Calculated properties

compound  symmetry  case  functional  remark  result  experimental value
beta-Si3N4  P63/m  neutral N vacancy (site 1 of 2), 28-atom cell, N-rich  r2SCAN  -  defect formation energy 6.38 eV  -
tetragonal SnPb5O8  No. 94  -  MACE-MPA-0 (machine-learned potential)  -  B0 45 GPa  -
(0001) 4H-Ge surface  -  6.6 Å film with H-terminated surfaces  LDA  -  conduction band minimum below the vacuum level 4.09 eV  -
(010) orthorhombic ordered Ta0.5Nb0.5Sb surface  No. 44  5.6 Å thick  PBE  -  E_vac − EF 4.19 eV  -
L12 PtAu3  Pm-3m  -  EAM (force field)  -  θD from the mean sound velocity 94.43 K  -
(11-20) trigonal Ga2AlP2As surface  No. 156  3.9 Å thick  HSE06@PBE  -  calculated bandgap energy 2.57 eV  -
rhombohedral CdHfO3  No. 161  neutral Cd vacancy (V_Cd), supercell of 70 atoms  AM05  doubtful: the moment doesn't fit the electron count, so bands are partly filled on this k-mesh  net spin magnetisation per cell 0.749 μ_B; largest atomic spin magnetic moment 0.029 μ_B  -
cubic Hg3Te2Br2  No. 199  neutral Br vacancy (V_Br), 28-atom host supercell, chemical potentials taken from the elemental phases  LDA  doubtful: it includes the strain energy of another functional's geometry  defect formation energy 2.28 eV  -
monoclinic NbMoPt4Si6  No. 6  Pd-on-Pt substitution (Pd_Pt) (site 3 of 4), substitution level 1/8  PBEsol  -  N(E) within ~0.4 eV of EF 0.229 states/eV per atom  -
cubic ordered Cd0.25Hg0.75Te  No. 221  -  PET-OMat-S (machine-learned potential)  -  formation energy from the elements -0.07 eV/atom  -
Ta2WMoP4  Amm2  neutral Ta vacancy (site 1 of 2), 24-atom cell  r2SCAN  -  mean outward NN displacement Δr around the defect -0.063 angstrom; largest displacement of a host atom 0.081 angstrom  -
TiSi  -  (010) film, ≈8 Å thick, Ti → Hf substitution at the outermost Ti sites  PW91  -  N(E) within ~0.2 eV of EF 0.682 states/eV per atom  -
Sc2MgZnAl2O8  Imm2  -  SevenNet-l3i5 (machine-learned potential)  -  B0 161 GPa  -
(10-10) trigonal MnFeTe2 surface  No. 164  7.2 Å thick  PBE  -  magnetization M 1.26 μ_B/atom  -
rhombohedral Ni3SnPbS2  No. 166  -  SevenNet-0 (machine-learned potential)  -  θD from the mean sound velocity 211.5 K  -
FeCoPtNi  P4/mmm  neutral Ni-on-Pt antisite, 32-atom cell, from the pure elements  r2SCAN  doubtful: it includes the strain energy of another functional's geometry  defect formation energy 0.38 eV  -
hexagonal NbWSe4  No. 187  Cl-on-Se substitution (Cl_Se) (next to 3 Nb), substitution level 1/16  rVV10  -  substitution energy -1.27 eV  -
rhombohedral ordered Mg0.5Zn0.5Te  No. 160  neutral Zn vacancy (V_Zn) (site 1 of 2), 32-atom host supercell, chemical potentials taken from the elemental phases  r²SCAN+D3(BJ)  doubtful: it includes the strain energy of another functional's geometry  defect formation energy 2.93 eV  -
tetragonal ordered Si1.5Ge0.5C  No. 119  Ga-on-Si substitution (Ga_Si) (next to 4 C), substitution level 1/15  LDA  -  N(E) within ~0.4 eV of EF 0.177 states/eV per atom  -
tetragonal Sr5Si2Se  No. 123  La-on-Sr substitution (La_Sr) (4-fold site), 5% La doping  PBEsol  -  N(E) within ~0.4 eV of EF 0.658 states/eV per atom  -
(100) tetragonal In5P3Bi2 surface  No. 119  6.6 Å thick  r2SCAN  -  N(E) within ~0.2 eV of EF 0.134 states/eV per atom  -
hexagonal Ti2GaAs3  No. 187  -  MS2  -  N(E) within ~0.4 eV of EF 0.565 states/eV per atom  -
zinc-blende CdTe  F-43m  (110) surface, 11.5 Å film  PBE0@PBE  -  conduction band minimum below the vacuum level 3.32 eV  CdTe (zinc blende, F-43m): electron affinity 4.3 eV
TaNbW2S8  -  sheet  revPBE  -  E_vac − EF 5.81 eV  -
trigonal Hg3Zn3Se3Te2S  No. 157  Ga-on-Zn substitution (Ga_Zn), substitution level 1/9  PBE  -  calculated E_LUMO − E_HOMO 0.000 eV  -
Y3ScCu4  Im-3m  -  PBE  -  calculated bandgap energy 0.00 eV  -
monoclinic WReSe4  No. 8  sheet, 1-layer  r2SCAN  -  E_vac − EF 4.45 eV  -
SnSe2  -  neutral Sn vacancy (V_Sn) in a sheet, in the tin-rich limit, using a cell of 36 atoms  SevenNet-l3i5 (machine-learned potential)  -  defect formation energy 3.83 eV  -
rhombohedral SnSb2Se2Te2  No. 160  sheet, 1-layer  r²SCAN+rVV10  doubtful  ionization potential (IP) 5.19 eV  -
monoclinic HfSn2S4Se2  No. 8  sheet, 1-layer  PBE+D3(BJ)  doubtful  ionization potential (IP) 6.33 eV  -
AlNbO4  Pbcn  (010) surface, 16.9 Å film  r²SCAN+D3(BJ)  -  surface formation energy 1.49 J m⁻²  -
tetragonal Zr8N5  No. 115  Sn-on-Zr substitution (Sn_Zr) (site 1 of 4), 6.25% Sn doping  r²SCAN+rVV10  -  N(E) within ~0.4 eV of EF 0.462 states/eV per atom  -